Computed values

## cubic gallium monoarsenide, Au_Ga defect, charge 0, spin 1, about C3v symmetry, nucleus: As with 4 Ga at 2.45 to 2.47 Å, 6.19 Å from the atom with the most spin, mean of 6 alike
DD-PBE0 on HSE06 geometries results
remark: the ground state is unsure; sensitive to the k-mesh; the isotropic part lacks core polarization
⁷⁵As isotropic hyperfine coupling constant a_iso: 9.33 MHz
axial component T of the As-75 hyperfine tensor (A∥ = a_iso + 2T): 8.20 MHz